Computed values

monoclinic ICl in Cm, neutral vacancy on the Cl sublattice (1-fold site), in the iodine-rich limit, using a cell of 32 atoms
functional: rVV10
E_f: 0.1 eV

triclinic intermetallic Rh2CuAgAl8 in P-1, neutral O in an interstitial position, 24-atom cell, chemical potentials of the pure elements
functional: N12
remark: doubtful: it includes the strain energy of another functional's geometry
E_f: -2.9 eV

trigonal GeSi11 in P31m, neutral vacancy on the Si sublattice (site 5 of 5), in the silicon-rich limit, using a cell of 36 atoms
functional: DFT (PBEsol)
E_f: 3.1 eV

tetragonal intermetallic MnIr2Co in P4/mmm, neutral N in an interstitial position, 32-atom cell, chemical potentials of the pure elements
functional: DFT (PBEsol)
E_f: 1.1 eV

tetragonal intermetallic Sr2Ag4In3Al in P-4m2, neutral interstitial Ag, 30-atom cell, chemical potentials of the pure elements
functional: DFT (PBEsol)
E_f: 1.0 eV

tetragonal intermetallic Nb14VSn in P4/mmm, neutral vacancy on the Nb sublattice (site 2 of 5), 32-atom cell, chemical potentials of the pure elements
functional: DFT (r2SCAN)
E_f: 2.3 eV

hexagonal ordered Ge1.5Si1.5N4 in P-6, neutral F in an interstitial position, 28-atom cell, chemical potentials of the pure elements
functional: DFT-LDA
remark: doubtful: it includes the strain energy of another functional's geometry
E_f: -1.0 eV

Rh4Cu5 in I4/mmm, neutral Cu-on-Rh antisite, 27-atom cell, Rh-rich
functional: PET-OMat-S (machine-learned potential)
E_f: -0.2 eV

rhombohedral potassium sodium scandium iodide (KNa2ScI6) in R3, neutral vacancy on the Na sublattice (site 1 of 2), 30-atom cell, chemical potentials of the pure elements
functional: DFT (PBEsol)
E_f: 3.2 eV

rhombohedral In6PAs5 in R3, neutral Cu in an interstitial position, 24-atom cell, chemical potentials of the pure elements
functional: DFT (r2SCAN)
E_f: 1.8 eV

tetragonal Al6PAs5 in P-4m2, neutral interstitial Al, 48-atom cell, chemical potentials of the pure elements
functional: DFT (r2SCAN)
E_f: 4.3 eV

Na2GeO3 in Cm, neutral O interstitial, 36-atom cell, from the pure elements
functional: DFT (PBEsol)
remark: doubtful: it relaxed to a cell whose proportions differ from the given one's by over 8%
E_f: 1.4 eV

In7AlP8 in Fmm2, neutral Li interstitial, 32-atom cell, from the pure elements
functional: mBEEF
remark: doubtful: it includes the strain energy of another functional's geometry
E_f: 0.3 eV

orthorhombic scandium indium nitride (Sc2InN3) in Pmmm, neutral vacancy on the In sublattice, 24-atom cell, chemical potentials of the pure elements
functional: hybrid DFT (HSE06)
remark: doubtful: it includes the strain energy of another functional's geometry
E_f: 5.8 eV

cubic cesium tin mercury bromide (Cs2SnHgBr6) in Fm-3m, neutral interstitial Sn, 40-atom cell, chemical potentials of the pure elements
functional: MS1
remark: doubtful: it includes the strain energy of another functional's geometry
E_f: 1.8 eV

Hf3Zr2C3N2 in P1, neutral Hf vacancy (site 3 of 3), 30-atom cell, from the pure elements
functional: DFT (r2SCAN)
E_f: 8.1 eV

Ca3Mg4 in P63/m, neutral Ca interstitial, 28-atom cell, Mg-rich
functional: AM05
remark: doubtful: it includes the strain energy of another functional's geometry
E_f: 1.0 eV

tetragonal intermetallic HfPt8 in I4/mmm, neutral vacancy on the Pt sublattice (next to 1 Hf and 11 Pt), in the platinum-rich limit, using a cell of 27 atoms
functional: DFT (PBEsol)
E_f: 1.7 eV

tetragonal lanthanum manganese gold germanide (La2MnAu3Ge4) in P-4m2, neutral vacancy on the Ge sublattice (site 3 of 3), 30-atom cell, chemical potentials of the pure elements
functional: SevenNet-l3i5 (machine-learned potential)
E_f: 1.0 eV

orthorhombic plutonium osmium boride (PuOsB4) in Cmmm, neutral interstitial B, 24-atom cell, chemical potentials of the pure elements
functional: DFT (PBEsol)
remark: not the ground state
E_f: 3.4 eV

trigonal intermetallic Ni2AgCuAl6 in P3m1, neutral Al on the Ni site (site 1 of 2), 40-atom cell, chemical potentials of the pure elements
functional: SCAN
remark: doubtful: it includes the strain energy of another functional's geometry
E_f: 2.8 eV

tetragonal intermetallic Rh3PtAl4 in P4/mmm, neutral Rh on the Al site (next to 8 Rh), 32-atom cell, chemical potentials of the pure elements
functional: PET-OMAD-S (machine-learned potential)
remark: doubtful: it relaxed to a cell whose proportions differ from the given one's by over 8%
E_f: 2.5 eV

hexagonal intermetallic ScTiNi4Ga2 in P-6m2, neutral vacancy on the Sc sublattice, 32-atom cell, chemical potentials of the pure elements
functional: hybrid DFT (HSE06)
remark: doubtful: it includes the strain energy of another functional's geometry
E_f: 4.5 eV

rhombohedral ordered HfGa0.5Al1.5 in R-3m, neutral Al on the Ga site, 24-atom cell, chemical potentials of the pure elements
functional: DFT (r2SCAN)
E_f: 0.0 eV